Calculated properties

1. interstitial H in amorphous In2O3 (in cells of 150 atoms), two H–In bonds (1.83 Å, 1.84 Å), first O neighbour of H at 2.29 Å, defect in the -1 charge state: r²SCAN (remark: a learned potential made the glass; this method's wavenumbers just missed their lab check) frequency of the highest harmonic H mode 1798 cm^-1, QTAIM charge of H -0.45 e
2. AlN (No. 186), H replacing N at an edge-type threading dislocation with an a-type Burgers vector, Burgers vector 1/3⟨11-20⟩, line along [0001], glide plane (1-100), core structure: 4 ring, one defect per 10.0 Å of line: HSE06 on r2SCAN geometries (remark: the same calculation in r2SCAN missed its lab check in Si; the clean core has a lower form, which was corrected for; the core shifts or is rebuilt, so it depends on the defects' spacing) E_b to the dislocation (E_b > 0 attractive), E_F − E_VBM = 0.5 eV 3.28 eV, E_b to the dislocation (E_b > 0 attractive), E_F − E_VBM = 3.72 eV 4.75 eV
3. amorphous In-Ga-Zn oxide (In:Ga:Zn = 3:2:1), O atom (bonded to 3 In and 1 Ga; 3.70 Å from the defect) at interstitial H (charge +1; as a hydroxyl; nearest metals Ga at 2.5 Å, In at 2.6 Å, Ga at 2.6 Å, In at 2.7 Å and In at 2.8 Å): LAK on r2SCAN geometries (remark: such values missed their lab check; a learned potential made the glass) C_Q (e²qQ/h) of ¹⁷O -1.47 MHz
4. β-Si3N4(0001) with 6.0 Si–H bonds and 6.0 NH groups per nm², one impact of a neutral 25 eV Ar atom, perpendicular incidence, target point 0.1 Å from the highest Si, line 0.90 Å from H lying 1.0 Å above the top and 0.10 Å from Si lying 0.1 Å below the top, substrate at 0 K, snapshot at the projectile's force maximum: PBEsol on r2SCAN geometries (remark: not checked against measurements; one trajectory, not a mean) E_pot relative to the resting slab plus the isolated projectile 13.95 eV
5. excess Ti atom in non-crystalline AlN, q = +1, mean over supercells: PBEsol on r2SCAN geometries (remark: not checked against measurements; a learned potential made the glass; charge or spin leaves the guest in some cells; a lower path may be missing) barrier for 10 Å migration out of its deepest site 3.44 eV
6. an antiparallel bilayer of H-WTe2 on HfS2 in AbC BaB stacking, sites lettered from the bottom, anions in capitals, strained to a common lattice: r2SCAN+rVV10 (remark: not checked against measurements; rough, as the gap is nearly or fully closed) VBM at K relative to the vacuum level above -4.926 eV, VBM weight on layer 1 from the bottom 0.00 %, VBM weight on layer 2 from the bottom 100 %, E_CBM(M) − E_vac (top side) -4.925 eV, CBM weight on layer 1 from the bottom 100 %, CBM weight on layer 2 from the bottom 0.00 %
7. decomposition of surface-bound (CH3)3CNH2 to surface-bound CH3C(CH2)(CH3)NH2 and H on Ir(111) with 6.8 coadsorbed Cl atoms per nm², lateral cell area: 1.03 nm²: RPBE//rev-vdW-DF2 change in transition-state energy from the clean surface, with both energies relative to the gas 0.66 eV
8. a shorted capacitor of wurtzite Al0.86Sc0.14N (0001) between WSi2(110) electrodes, 8 cation planes thick, ordered alloy with zigzag chains of the rarer cation, tetragonal WSi2 strained to fit the film, abrupt single-domain model: HSE06 band edges on the r2SCAN+rVV10 line-up (remark: this method missed its lab check; the electrode is strained by up to 7.7%; an electrode reconstructed) electron Schottky barrier height with polarization pointing away from the interface 1.96 eV, electron barrier height for polarization directed toward the interface 2.39 eV, p-type SBH (polarization away from the interface) 2.99 eV, Schottky barrier for holes Φ_Bp (P toward the contact) 2.56 eV
9. 3C-SiC (F-43m), Cl on C's site, charge +2, 1 unpaired electron, no free-carrier scattering, 1e20 defects/cm³, 300 K, relaxation-time approximation: PBEsol (partly with r2SCAN force constants) + T-matrix and Boltzmann transport (remark: the same calculation in r2SCAN missed its lab check on dopants that give free carriers; the defect's scattering is probably a little low; leaves out scattering by the defect's spin or reorientation; may not be converged in the phonon mesh; from a small supercell, whose images affect the defect strongly) frequency below which phonons carry 50% of the heat 2.7 THz, phonon mean free path ℓ at which the normalised accumulated κ is 50% 1200 nm
10. monoclinic HfO2, complex of Ta replacing Hf and In replacing Hf, charge -1, spin 1/2, about C1 symmetry, nucleus: O with 3 Hf at 2.16 to 2.25 Å and 1 Ta at 2.17 Å, 2.17 Å from the atom with the most spin: r2SCAN on HSE06 geometries (remark: in a test radical the isotropic part was over 25% off the all-electron value) ¹⁷O isotropic hyperfine coupling constant -2.66 MHz, anisotropic part b of the ¹⁷O hyperfine interaction (A∥ = a_iso + 2b) -3.94 MHz
11. ZnSe, Ti replacing Zn, ground-state structure at each charge state q: r²SCAN (remark: not checked against measurements) relaxation volume ΔV_rel of the 0 charge state 8.5 Å3, rate of change of formation energy with (001) in-plane biaxial tensile strain at charge 0 -28 meV/%, slope of defect formation energy vs. axial tensile strain, uniaxial stress in the [110] direction, q = 0 -14 meV/%
12. amorphous ternary oxide containing gallium and zinc in a mole ratio of 1 to 1, O atom (bonded to 3 Ga at 1.88 to 1.97 Å), quenched sample no. 5, free of defects: r²SCAN (remark: such values missed their lab check; a learned potential made the glass) C_Q (e²qQ/h) of ¹⁷O 5.87 MHz, asymmetry η_Q of the quadrupole coupling tensor 0.22
13. reaction Ni(CH2CHCH2)(Cp)* → Ni(CH2CHCH)(Cp)* + H* on Ni-terminated δ-Ni2Si(100) (axes b < a < c) precovered with 2.9 N(CH3)2 per nm², lateral cell area: 1.05 nm²: harmonic transition-state theory on r2SCAN+rVV10//rev-vdW-DF2 (remark: the same calculation in rev-vdW-DF2 missed its lab check on clean surfaces' barriers; the surface itself rearranges; the layer rearranges into a higher form than its reference, and a lower one may exist; may be too fast, as any rise to the separated fragments isn't counted) common logarithm of the reaction probability per surface collision from the gas phase at 300 °C, layer blocking not included 0.0
14. Ga dangling bond with three N back-bonds and added NH2 near the SiO2 interface on the polar faces of GaN, SiO2/GaN interface 1, gallium-polar (0001) orientation of the GaN, 0.6 Å into the GaN: r²SCAN (remark: one site in one model; the site was built around H, so may be tight; a lower structure may be missing; the passivant also bonds to other atoms; its depth differs with its charge; not checked against measurements) NH2-radical binding energy (bound if >0), q = +1 before and after binding 1.31 eV, NH2-radical binding energy (bound if >0), q = 0 before and after binding 3.78 eV, binding energy (positive if bound) relative to a free NH2 radical, Fermi level at the VBM of GaN 1.61 eV, binding energy (positive if bound) relative to a free NH2 radical, Fermi level at mid-gap of GaN 2.73 eV, NH2 dissociation energy to the free NH2 radical, Fermi level at the conduction-band edge of GaN 3.78 eV
15. the reaction CH2CF2* → CHCF2* + H* on Rh(100): harmonic transition-state theory on RPBE//rev-vdW-DF2 log₁₀ of the forward rate constant k_f (s⁻¹) at 200 °C 7.1, log₁₀ of the forward rate constant k_f (s⁻¹) at 300 °C 8.1, log₁₀ of the forward rate constant k_f (s⁻¹) at 400 °C 8.8, lg(k_rev/s⁻¹) at 300 °C, site-normalised, unit coverages 8.4, log10 γ at 300 °C, γ = reaction probability per gas-surface collision -4.2
16. ordered Mg0.75Cd0.25Te (No. 215), Ni replacing Cd, atomically ordered alloy, each species in equilibrium with its pure elemental phase: HSE06 (remark: a hybrid suits this metal reservoir poorly; not checked against measurements) ΔH_f (E_F = E_VBM + E_g/2) 0.86 eV, equilibrium charge state for a mid-gap Fermi level 0.00 e, E_form at the VBM (q = 0) 0.86 eV, E_form at the VBM (q = -1) 2.52 eV
17. second transition state in the aqueous cleavage of the Ti-O bond of Ti(OH)3-OTi(OH)3 (a cluster model of TiO2) by two HF, 3 further explicit waters, etchant at 1 mol/L, its parts already together, a path on which the metal first binds the new group; at this point: Ti-F forms: ωB97M-V/SMD//B3LYP-D4 WBI of the Ti–O bond to the leaving group 0.72, IAO-derived charge of the titanium center 1.54 e, IAO charge q(O) of the leaving atom -0.70 e, Ti-F Wiberg bond order (forming bond) 0.08
18. gaseous MoCl4(NEt2), name: tetrachloro(diethylamido)molybdenum: G0W0@ωB97X-D3(BJ)//ωB97X-D3(BJ) (remark: not checked against measurements) ionisation energy of occupied level 7, counted from the highest, degenerate levels grouped 10.9 eV, ionisation energy of occupied level 8, counted from the highest, degenerate levels grouped 11.7 eV, ionisation energy of occupied level 9, counted from the highest, degenerate levels grouped 11.9 eV, ionisation energy of occupied level 10, counted from the highest, degenerate levels grouped 12.8 eV, ionisation energy of occupied level 11, counted from the highest, degenerate levels grouped 13.0 eV, ionisation energy of occupied level 12, counted from the highest, degenerate levels grouped 13.0 eV
19. interstitial F near the interface of HfO2/SiO2 on Si(001) (model 2), 0.2 Å into the amorphous SiO2 from interface 3, the second interface of SiO2 with HfO2, bonded to 1 Hf at charge -1, Fermi level at the VBM of Si, against F2 molecules: HISS (remark: one site in one model; not checked against measurements) E_form(q = -1) -2.81 eV
20. Al(CH3CH(CH2)CH3)F2/RuAl(110) (Al/Ru-terminated): rev-vdW-DF2 shortest Al–Ru bond length between adsorbate and surface 2.50 Å, minimum Al-Al bond length between adsorbate and surface 2.88 Å, shortest C–Ru bond length between adsorbate and surface 2.31 Å, shortest H–Ru bond length between adsorbate and surface 1.92 Å, d(Al–C) in the adsorbate 2.31 Å, d(Al–H) in the adsorbate 2.01 Å
21. tetragonal (P42/nmc) ZrO2 with uncompensated vacancies on 1.56% of the O sites, clamped to the polar phase's (001) plane at +2% biaxial strain, in its own lowest orientation, Zr32O63 cell: r2SCAN+rVV10 (remark: this method missed its lab check; the tetragonal cell is distorted, and is tetragonal only on average) total energy difference with respect to the Pca2_1 ferroelectric film -12.7 meV per formula unit
22. precursor complex in the gas-phase ligand metathesis of WH3(O)Cl with AlH3 giving WH4(O) and AlH2Cl, in the singlet electronic state: ωB97X-V bond length d_W–Al of the additional bond between the two reacting species 2.83 Å, Mayer bond order of the additional W–Al bond between the two reactants 0.23, bond length d_O–Al of the additional bond between the two reacting species 1.90 Å, Mayer bond order of the additional O–Al bond between the two reactants 0.60, sum of Hirshfeld atomic charges Σq over the fragment from reactant 1 0.01 e
23. amorphous ternary oxide containing gallium and zinc in a mole ratio of 1 to 2, Ga atom (neighbours O at 1.82, 1.82 and 1.91 Å; H at 1.58 Å; nearest metal Zn at 2.59 Å; 1.58 Å from the defect) at an O vacancy holding one H (charge -1; as H on metal; the missing O was bonded to 1 Ga and 3 Zn; nearest metals Zn at 1.7 Å, Ga at 1.9 Å, Zn at 1.9 Å, Zn at 2.0 Å and Zn at 3.5 Å): LAK on r2SCAN geometries (remark: such values missed their lab check; a learned potential made the glass; it may ionize in a larger cell; metals trap two of the electrons, and in HSE06 such forms are almost never as stable as charge +1) quadrupole interaction constant C_Q of the ⁷¹Ga nucleus 21.8 MHz, asymmetry η_Q of the quadrupole coupling tensor 0.71
24. a single Cr adatom at an A step (with a square microfacet) of Co(0001): RPBE (remark: functionals disagree on its spin) d(Co)_min at the bottom of the step 2.50 Å, q_B at the foot of the step 0.53 e, absolute Hirshfeld spin moment at the foot of the step 3.86 Bohr magnetons
25. hydroxylated (001)-oriented monoclinic ZrO2 surface with 7.5 × 10¹⁴ bridging OH/cm², band of the bend of OH bonded to two Zr (mixed with the antisymmetric Zr-O stretch of OH bonded to two Zr; the 3rd highest in wavenumber of 4 such; 4 modes per cell), A_cell = 1.1 nm²: GGA-PBEsol (remark: such values missed their lab check in r2SCAN+rVV10; less sure, as it couples to atoms that were held) harmonic vibrational frequency (intensity-weighted average) 601 cm^-1
26. alpha-Al2O3 (No. 167), complex of Ca replacing Al and C replacing O, charge -1, spin 1, about C1 symmetry, nucleus: O with 3 Al at 1.81 to 1.98 Å and 1 Ca at 2.27 Å, 2.71 Å from the atom with the most spin: r2SCAN on HSE06 geometries (remark: in a test radical the isotropic part was over 25% off the all-electron value) ¹⁷O isotropic hyperfine coupling constant -13.8 MHz, anisotropic part b of the ¹⁷O hyperfine interaction (A∥ = a_iso + 2b) -4.55 MHz
27. amorphous ternary oxide containing indium and gallium in a mole ratio of 1 to 1, O atom (bonded to 2 In and 1 Ga; 3.04 Å from the defect) at an O vacancy holding one H (charge +1; as H on metal; the missing O was bonded to 1 In and 2 Ga; nearest metals Ga at 1.6 Å, In at 2.1 Å, Ga at 2.1 Å, In at 3.5 Å and Ga at 3.7 Å): r²SCAN (remark: not checked against measurements; a learned potential made the glass; without the cell's charged background, about 0.2 eV higher per unit of positive charge; with the core hole its sign may differ) O 1s binding energy shift in the initial-state approximation, relative to the O mean in the pristine film 0.26 eV, defect-induced initial-state shift in the O 1s binding energy of the same atom 0.19 eV
28. H-capped Si0.5Ge0.5(100)-(2×1) surface (one H per dimer atom) to which 6.5 O per nm² have been added, recoil ejection of SiO from the surface, Si at z_top − 2.45 Å (z_top = highest atom), SiO kicked as one unit along the outward normal with its shared ligands, bonded to the surface via 1 Si-Ge, 2 Si-O and 1 O-Si, A = 1.22 nm², T = 0 K, 17.73 eV recoil, single trajectory: r2SCAN molecular dynamics greatest atomic displacement in the substrate at the instant the recoiling SiO escapes 1.28 Å
29. adsorbed Ta atom on the Al-terminated Al3Ta(110) surface precovered with 2.9 I atoms/nm², lateral cell area: 1.4 nm²: rev-vdW-DF2 (remark: an adsorbed state may be short-lived) minimum Ta-Ta bond length between adsorbate and surface 2.65 Å, shortest Ta–Al bond length between adsorbate and surface 2.83 Å
30. W (No. 229), Ga replacing W at a ⟨100⟩ dislocation of edge character, b = ⟨100⟩, line direction ⟨011⟩, slip plane (011), defect spacing of 8.9 Å along the line: GGA-PBEsol (remark: the same calculation in r2SCAN missed its lab check) defect–dislocation interaction energy, with attraction counted as positive 1.70 eV
31. diffusion of the interstitial H in bulk C54 TiSi2: RPBE+D4 (remark: the same calculation in r2SCAN missed its lab check) barrier to migration 0.45 eV
32. a-InGaZnO (In:Ga:Zn = 2:1:1), O atom (neighbours In at 2.10 Å (which has 6 O), Zn at 2.11 Å (4 O), In at 2.13 Å (6 O), In at 2.15 Å (5 O)), pristine structure from quench run 7, 1 eV line broadening, absolute energy scale set by the measured peak of ZnO: LAK with a full core hole on r2SCAN geometries (remark: such values missed their lab check; a learned potential made the glass) leading-edge position of the O K-edge XAS at σ_abs = 0.25 Mb 531.55 eV, E_centroid (O K-edge XAS, 528–548 eV) 538.42 eV, energy of the 1st of 2 peaks in the oxygen K-edge X-ray absorption spectrum 534.0 eV, photon energy of O K-edge absorption peak 2 of 2 538.2 eV